B4 ZnO, silver at the zinc position, charge state -1, free-carrier scattering neglected, defect concentration 1 × 10²⁰ cm⁻³, directionally averaged by PBEsol (partly with r²SCAN force constants) + T-matrix and Boltzmann transport (remark: the same calculation in r2SCAN missed its lab check on dopants that give free carriers; the defect's scattering is probably a little low; rough, as an atom is too loosely held to be harmonic) => κ_lat at 300 K with the defect modeled as a pure force-constant perturbation 25.9 W/m·K
beta-Si3N4 (space group P63/m), C on N's site, 2c (on the threefold axis) N site, charge +1, C relaxed off the site, no free-carrier scattering, averaged over directions by PBEsol (partly with r²SCAN force constants) + T-matrix and Boltzmann transport (remark: the same calculation in r2SCAN missed its lab check on dopants that give free carriers; the defect's scattering is probably a little low; this method makes the pure crystal's conductivity far too high) => phononic thermal conductivity at 300 K with 1 × 10¹⁷ defects per cubic centimeter 163 W/m·K, lattice thermal conductivity at 300 K for a defect concentration of 1 × 10¹⁸ cm⁻³ 162 W/m·K, lattice thermal conductivity at 300 K for a defect concentration of 1 × 10¹⁹ cm⁻³ 153 W/m·K, k_ph (300 K, defect conc. 1e20 cm⁻³) 112 W/m·K, lattice thermal conductivity at 300 K for a defect concentration of 1 × 10²¹ cm⁻³ 53.7 W/m·K
zinc-blende AlAs (space group F-43m), chromium at the aluminum position, charge state -1, 4 unpaired electrons, free-carrier scattering neglected, defect concentration 1 × 10²⁰ cm⁻³ by HSE06 (partly with r²SCAN force constants) + T-matrix and Boltzmann transport (remark: the same calculation in r2SCAN missed its lab check on dopants that give free carriers; the defect's scattering is probably a little low; leaves out scattering by the defect's spin or reorientation; from a small supercell, whose images affect the defect strongly; the force constants are rough) => 300 K lattice thermal conductivity with phonon MFPs boundary-limited to 20 nm 6.46 W/m·K, 300 K lattice thermal conductivity with phonon MFPs boundary-limited to 100 nm 11.9 W/m·K, 300 K lattice thermal conductivity with phonon MFPs boundary-limited to 1000 nm 16.9 W/m·K
monoclinic Ga2O3, aluminum interstitial defect, charge state +3, free-carrier scattering neglected, defect concentration 1 × 10²⁰ cm⁻³, directionally averaged by r²SCAN + T-matrix and Boltzmann transport (remark: this method missed its lab check on dopants that give free carriers; the defect's scattering is probably a little low) => 300 K lattice thermal conductivity with phonon MFPs boundary-limited to 20 nm 4.47 W/m·K, 300 K lattice thermal conductivity with phonon MFPs boundary-limited to 100 nm 6.57 W/m·K, 300 K lattice thermal conductivity with phonon MFPs boundary-limited to 1000 nm 9.85 W/m·K
3C-SiC, chromium at the silicon position, charge state +1, 1 unpaired electron, free-carrier scattering neglected, defect concentration 1 × 10²⁰ cm⁻³ by r²SCAN + T-matrix and Boltzmann transport (remark: this method missed its lab check on dopants that give free carriers; the defect's scattering is probably a little low; leaves out scattering by the defect's spin or reorientation; may not be converged in the phonon mesh) => 300 K lattice thermal conductivity with phonon MFPs boundary-limited to 20 nm 30.1 W/m·K, 300 K lattice thermal conductivity with phonon MFPs boundary-limited to 100 nm 67.3 W/m·K, 300 K lattice thermal conductivity with phonon MFPs boundary-limited to 1000 nm 129 W/m·K
zinc-blende GeSi, carbon interstitial defect, ordered model, q = +1, S = 1/2, without phonon-carrier scattering by PBEsol (partly with r²SCAN force constants) + T-matrix and Boltzmann transport (remark: the same calculation in r2SCAN missed its lab check on dopants that give free carriers; leaves out scattering by the defect's spin or reorientation; from a small supercell, whose images affect the defect strongly; the real, disordered material conducts heat much less well) => phononic thermal conductivity at 300 K with 1 × 10¹⁷ defects per cubic centimeter 108 W/m·K, lattice thermal conductivity at 300 K for a defect concentration of 1 × 10¹⁸ cm⁻³ 100 W/m·K, lattice thermal conductivity at 300 K for a defect concentration of 1 × 10¹⁹ cm⁻³ 75.6 W/m·K, k_ph (300 K, defect conc. 1e20 cm⁻³) 38.1 W/m·K, lattice thermal conductivity at 300 K for a defect concentration of 1 × 10²¹ cm⁻³ 14.0 W/m·K
diamond cubic Si (space group Fd-3m), interstitial Cu, neutral, 1 unpaired electron, 1e20 defects/cm³ by PBEsol (partly with r²SCAN force constants) + T-matrix and Boltzmann transport (remark: the same calculation in r2SCAN missed its lab check; leaves out scattering by the defect's spin or reorientation; sensitive to a small gap between the defect's levels) => 300 K lattice thermal conductivity with phonon MFPs boundary-limited to 20 nm 12.4 W/m·K, 300 K lattice thermal conductivity with phonon MFPs boundary-limited to 100 nm 23.8 W/m·K, 300 K lattice thermal conductivity with phonon MFPs boundary-limited to 1000 nm 36.1 W/m·K
zinc-blende AlSb, titanium at the aluminum position, charge state -1, 2 unpaired electrons, free-carrier scattering neglected, defect concentration 1 × 10²⁰ cm⁻³ by r²SCAN + T-matrix and Boltzmann transport (remark: this method missed its lab check on dopants that give free carriers; the defect's scattering is probably a little low; leaves out scattering by the defect's spin or reorientation) => κ_lat at 300 K with the defect modeled as a pure force-constant perturbation 31.7 W/m·K
C (space group Fd-3m), Ni on C's site, charge +2, no free-carrier scattering, 1e20 defects/cm³ by r²SCAN + T-matrix and Boltzmann transport (remark: this method missed its lab check on dopants that give free carriers) => 300 K lattice thermal conductivity with phonon MFPs boundary-limited to 20 nm 63.2 W/m·K, 300 K lattice thermal conductivity with phonon MFPs boundary-limited to 100 nm 173 W/m·K, 300 K lattice thermal conductivity with phonon MFPs boundary-limited to 1000 nm 341 W/m·K
sapphire (Al2O3), vanadium at the aluminum position, q = +2, w/o free-carrier scattering, directional avg. by PBEsol (partly with r²SCAN force constants) + T-matrix and Boltzmann transport (remark: the same calculation in r2SCAN missed its lab check on dopants that give free carriers; the defect's scattering is probably a little low) => phononic thermal conductivity at 300 K with 1 × 10¹⁷ defects per cubic centimeter 36.5 W/m·K, lattice thermal conductivity at 300 K for a defect concentration of 1 × 10¹⁸ cm⁻³ 36.4 W/m·K, lattice thermal conductivity at 300 K for a defect concentration of 1 × 10¹⁹ cm⁻³ 35.5 W/m·K, k_ph (300 K, defect conc. 1e20 cm⁻³) 29.9 W/m·K, lattice thermal conductivity at 300 K for a defect concentration of 1 × 10²¹ cm⁻³ 17.5 W/m·K
wurtzite GaN (space group P63mc), Nb on Ga's site, charge +1, 1 unpaired electron, no free-carrier scattering, 1e20 defects/cm³, averaged over directions by PBEsol (partly with r²SCAN force constants) + T-matrix and Boltzmann transport (remark: the same calculation in r2SCAN missed its lab check on dopants that give free carriers; leaves out scattering by the defect's spin or reorientation; from a small supercell, whose images affect the defect strongly; sensitive to a small gap between the defect's levels) => lattice thermal conductivity at 300 K with defect scattering from the mass difference only 195 W/m·K
m-ZrO2, hydrogen at the oxygen position, 3-fold O site, q = -1, 1e20 cm⁻³ defects, no phonon-carrier scattering, isotropic average by r²SCAN + T-matrix and Boltzmann transport (remark: this method missed its lab check on dopants that give free carriers; the defect's scattering is probably a little low; the change in the bonds probably reaches beyond the atoms calculated; the host's anharmonic force constants fit less well than usual; sensitive to a small gap between the defect's levels) => κ_lat at 300 K with the defect modeled as a pure force-constant perturbation 9.01 W/m·K
m-HfO2, fluorine interstitial defect, defect charge -1, excluding free-carrier scattering, n_def = 1×10²⁰ cm⁻³, cell with a < b < c by HSE06 (partly with r²SCAN force constants) + T-matrix and Boltzmann transport (remark: the same calculation in r2SCAN missed its lab check on dopants that give free carriers; the defect's scattering is probably a little low; the host's anharmonic force constants fit less well than usual) => lattice contribution to the thermal conductivity parallel to a at 300 K 10.9 W/m·K, lattice thermal conductivity along the b axis at 300 K 11.6 W/m·K, lattice thermal conductivity perpendicular to the ab plane at 300 K 9.35 W/m·K
ZnInGaO4 (space group R3m), boron interstitial defect, orientationally averaged, ordered configuration, +3 charge state, without scattering by free carriers by r²SCAN + T-matrix and Boltzmann transport (remark: this method missed its lab check on dopants that give free carriers; the defect's scattering is probably a little low; rough, as it's largely extrapolated to long waves; the real, disordered material conducts heat much less well) => lattice thermal conductivity at 300 K for a defect concentration of 1 × 10²¹ cm⁻³ 6.34 W/m·K
c-In2O3, boron at the indium position, B displaced from the C2 In site on relaxation, q = +2, without phonon-carrier scattering, 1×10²⁰ defects/cm³ by PBEsol (partly with r²SCAN force constants) + T-matrix and Boltzmann transport (remark: the same calculation in r2SCAN missed its lab check on dopants that give free carriers; the defect's scattering is probably a little low) => κ_lat at 300 K with the defect modeled as a pure force-constant perturbation 9.00 W/m·K
zinc-blende InP (space group F-43m), Sr on In's site, charge -1, no free-carrier scattering, 1e20 defects/cm³ by HSE06 (partly with r²SCAN force constants) + T-matrix and Boltzmann transport (remark: the same calculation in r2SCAN missed its lab check on dopants that give free carriers; the defect's scattering is probably a little low) => 300 K lattice thermal conductivity with phonon MFPs boundary-limited to 20 nm 3.78 W/m·K, 300 K lattice thermal conductivity with phonon MFPs boundary-limited to 100 nm 8.09 W/m·K, 300 K lattice thermal conductivity with phonon MFPs boundary-limited to 1000 nm 14.8 W/m·K
c-BN, zinc interstitial defect, charge-neutral by PBEsol (partly with r²SCAN force constants) + T-matrix and Boltzmann transport (remark: the same calculation in r2SCAN missed its lab check; rough, as it's largely extrapolated to long waves; from a small supercell, whose images affect the defect strongly) => lattice thermal conductivity at 300 K for a defect concentration of 1 × 10²¹ cm⁻³ 56.7 W/m·K
zinc-blende ZnTe, fluorine at the tellurium position, charge state +1, off-center F, free-carrier scattering neglected, defect concentration 1×10²⁰ cm⁻³ by HSE06 (partly with r²SCAN force constants) + T-matrix and Boltzmann transport (remark: the same calculation in r2SCAN missed its lab check on dopants that give free carriers) => lattice thermal conductivity at 300 K with defect scattering from the mass difference only 14.7 W/m·K
rutile GeO2, boron interstitial defect, charge state +3, free-carrier scattering neglected, defect concentration 1 × 10²⁰ cm⁻³, directionally averaged by HSE06 (partly with r²SCAN force constants) + T-matrix and Boltzmann transport (remark: the same calculation in r2SCAN missed its lab check on dopants that give free carriers; the defect's scattering is probably a little low) => 300 K lattice thermal conductivity with phonon MFPs boundary-limited to 20 nm 12.1 W/m·K, 300 K lattice thermal conductivity with phonon MFPs boundary-limited to 100 nm 19.8 W/m·K, 300 K lattice thermal conductivity with phonon MFPs boundary-limited to 1000 nm 29.5 W/m·K
MgO (space group Fm-3m), Pd on Mg's site, charge +2, no free-carrier scattering by PBEsol (partly with r²SCAN force constants) + T-matrix and Boltzmann transport (remark: the same calculation in r2SCAN missed its lab check on dopants that give free carriers; the defect's scattering is probably a little low) => phononic thermal conductivity at 300 K with 1 × 10¹⁷ defects per cubic centimeter 54.2 W/m·K, lattice thermal conductivity at 300 K for a defect concentration of 1 × 10¹⁸ cm⁻³ 54.0 W/m·K, lattice thermal conductivity at 300 K for a defect concentration of 1 × 10¹⁹ cm⁻³ 51.9 W/m·K, k_ph (300 K, defect conc. 1e20 cm⁻³) 39.6 W/m·K, lattice thermal conductivity at 300 K for a defect concentration of 1 × 10²¹ cm⁻³ 17.8 W/m·K
zinc-blende BP (space group F-43m), sodium at the boron position, defect charge +1, spin moment 1 μ_B, off-site Na configuration, n_def = 1×10²⁰ cm⁻³, scattering by free carriers excluded by r²SCAN + T-matrix and Boltzmann transport (remark: this method missed its lab check on dopants that give free carriers; leaves out scattering by the defect's spin or reorientation; rough, as its spin state depends on the k-points; rough, as an atom is too loosely held to be harmonic; its structure depends on the supercell's size) => lattice thermal conductivity at 300 K with defect scattering from the mass difference only 405 W/m·K, κ_lat at 300 K with the defect modeled as a pure force-constant perturbation 123 W/m·K
rutile SnO2 (space group P42/mnm), interstitial Mg, charge +2, no free-carrier scattering, averaged over directions by r²SCAN + T-matrix and Boltzmann transport (remark: this method missed its lab check on dopants that give free carriers; the defect's scattering is probably a little low) => phononic thermal conductivity at 300 K with 1 × 10¹⁷ defects per cubic centimeter 47.1 W/m·K, lattice thermal conductivity at 300 K for a defect concentration of 1 × 10¹⁸ cm⁻³ 46.8 W/m·K, lattice thermal conductivity at 300 K for a defect concentration of 1 × 10¹⁹ cm⁻³ 44.5 W/m·K, k_ph (300 K, defect conc. 1e20 cm⁻³) 32.2 W/m·K, lattice thermal conductivity at 300 K for a defect concentration of 1 × 10²¹ cm⁻³ 14.5 W/m·K
wurtzite InN, vanadium at the indium position, charge state +2, free-carrier scattering neglected, defect concentration 1 × 10²⁰ cm⁻³, directionally averaged by r²SCAN + T-matrix and Boltzmann transport (remark: this method missed its lab check on dopants that give free carriers; the defect's scattering is probably a little low; the change in the bonds probably reaches beyond the atoms calculated) => 300 K lattice thermal conductivity with phonon MFPs boundary-limited to 20 nm 9.14 W/m·K, 300 K lattice thermal conductivity with phonon MFPs boundary-limited to 100 nm 19.0 W/m·K, 300 K lattice thermal conductivity with phonon MFPs boundary-limited to 1000 nm 36.0 W/m·K